formula & system & theory & remark & result \\
\hline
C-type Y2O3 & complex formed by an Al-for-Y substitution and a Zr-for-Y substitution, charge -1, C1 symmetry, local vibrational mode: the only one found about its light atoms, mainly a stretch of O-Al & DFT-r2SCAN & the structure may be metastable in r2SCAN & mode kinetic energy fraction on O at 1.82 Å from the defect's Al 0.47; mode kinetic energy fraction on the defect Al 0.23; mode kinetic energy fraction on O at 1.85 Å from the defect's Al 0.03; angular deviation from ⟨110⟩ of the motion of the aluminum atom in the defect 20 degrees \\
pristine wurtzite ZnO(10-10) & reaction Zn* + Htfac(g) → Zn(tfac)* + H* (on O) (tfac = trifluoroacetylacetonate) at a top Zn atom (originally bonded to 3 O), periodic surface cell, 1.34 nm² in area & HSE06-D3(BJ)//r2SCAN+rVV10 & not checked against measurements & ΔE_rxn for the ligand-uptake step -2.36 eV \\
gas-phase reaction [BH2Br]2 → 2 BH2Br & - & ωB97M(2)//PBE0-D3(BJ) & not checked against measurements & enthalpy change of dissociation at 298 K 92.6 kJ/mol \\
amorphous HfO2 with 6.7 OH per nm² & (cyclopentadienyl)tris(dimethylamido)hafnium adsorbed on a full inhibitor layer of butanethiol (bound by BuSH + OH* → C4H9S* + H2O; 3.3 per nm²), 1.19 nm² cell & rev-vdW-DF2//r2SCAN+rVV10 & not checked against measurements; one patch of a glass that a learned potential made & molecular E_ads, negative for exothermic adsorption -0.72 eV \\
Bi4/Cu(111) & unreacted on the surface & r2SCAN+rVV10 & this method missed its lab check; a larger cell may hold a lower, longer shape & energy of the heaped or upright form less the flat-lying form 2.29 eV \\
normal As–As bond in the vicinity of the In0.5Ga0.5As(001)/Al2O3 interface (In0.5Ga0.5As with As termination) & 1.2 Å into the In0.5Ga0.5As from interface 1, the upper As-terminated (001) face of In0.5Ga0.5As against Al2O3, total charge 0, reaction: among the atoms of As-As + H2O, a step that breaks As-Al and O-H and forms As-H & r2SCAN+rVV10 & one path at one site in one model; a more direct path may be much lower; not checked against measurements & transition-state energy relative to the isolated neutral site and gas-phase H2O 0.04 eV \\
gas-phase reaction Zn(NEt2)2 → ZnH(NEt2) + EtN=CHMe & - & transition-state theory on r2SCAN-D4//PBE0-D3(BJ) & not checked against measurements & log10(k∞/s⁻¹) at 200 °C -5.1; log10(k∞/s⁻¹) at 300 °C -1.8; log10(k∞/s⁻¹) at 400 °C 0.5 \\
aqueous oxidation of the Si-H bond of Si(OSiH3)(SiH3)(OH)-H (a cluster model of silicon with oxygen) by peracetic acid & 3 additional explicit water molecules, 1 M etchant, stepwise oxidation & ωB97M-V/C-PCM//B3LYP-D4 & this method missed its lab check & Gibbs free energy of the reactant complex relative to the separated reactants at 25 °C 22.1 kJ/mol; ΔG‡(TS1) relative to separated reactants (Si–O formation + 2 H transfers, 25 °C) 76.6 kJ/mol; ΔG(INT) vs. separated reactants (adduct, 25 °C) 68.5 kJ/mol; G(TS2) − G(separated reactants) for H–O bond making, Si–H and O–O bond breaking and H transfer at 25 °C 101.0 kJ/mol; relative Gibbs energy of the post-reaction complex (25 °C, separated reactants as zero) -430.8 kJ/mol \\
SiGe (F-43m) with N on 6.25% of the Ge sites (1.5×10²¹ cm⁻³) & ordered alloy, periodic array of neutral dopants, at the undoped r2SCAN lattice, site symmetry 3m, no spin-orbit coupling & HSE06 on r2SCAN geometries & not checked against measurements; another form is close in energy, and other methods may prefer it & CBM weight on N 5.1 %; CBM spin splitting (minority − majority) -0.236 eV \\
reduced-density amorphous InGaZnO4 (ρ = 4.75 g cm⁻³) & Zn atom (bonded to 4 O; 3.06 Å from the defect) at an O vacancy holding one H (charge -1; as H on metal; the missing O was bonded to 1 In, 1 Ga and 1 Zn; nearest metals In at 2.0 Å, Zn at 2.0 Å, Ga at 2.0 Å, Ga at 3.0 Å and Zn at 3.7 Å) & DFT-r2SCAN & such values missed their lab check; a learned potential made the glass; it may ionize in a larger cell; metals trap two of the electrons, and in HSE06 such forms are almost never as stable as charge +1 & nuclear quadrupole coupling constant C_Q of ⁶⁷Zn 28.7 MHz; electric field gradient asymmetry parameter 0.39 \\
splitting of Si(CH3)2(OH)–OH (a cluster mimicking low-k organosilica) at the Si–O bond by HF under aqueous conditions & 3 additional explicit H₂O, etchant at 1 mol L⁻¹, associative reaction path & DLPNO-CCSD(T)/CBS//B3LYP-D4 plus ωB97M-V/SMD solvation & this method missed its lab check; in ωB97M-V/SMD it lies below a neighboring minimum, so is no barrier from that side & relative Gibbs energy of TS2 at 25 °C (Si-O cleavage and 2 H transfers, separated reactants set to zero) 87.7 kJ/mol \\
the reaction SiBr* + H* → HBr* + Si* on Mo(321) & - & harmonic transition-state theory on r2SCAN+rVV10//rev-vdW-DF2 & the same calculation in rev-vdW-DF2 missed its lab check on barriers; probably too high; only an estimate, as no saddle converged & log10 k_fwd (s⁻¹ per site, unit coverages) at 200 °C -9.4; log10 k_fwd (s⁻¹ per site, unit coverages) at 300 °C -5.2; log10 k_fwd (s⁻¹ per site, unit coverages) at 400 °C -2.3; lg(k_rev/s⁻¹) at 300 °C, site-normalised, unit coverages -0.1 \\